{"formula": "Nb2AlC MAX phase", "sg": "P63/mmc", "case": "(10-10) surface, 5.4 Å film", "xc": "r²SCAN", "surface energy [J/m²]": 2.72}
{"formula": "cubic Na2S(110) surface", "sg": "Fm-3m", "case": "t_film = 11.3 Å", "xc": "GGA-PBEsol", "remark": "doubtful: it includes the strain energy of another functional's geometry", "surface energy [J/m²]": 0.43}